Calculated properties

Q: What does HSE give for Mg₂NiWO₆ (R3)?
A: The sizes of the largest moments within atomic spheres (Ni) is 1.71 μB.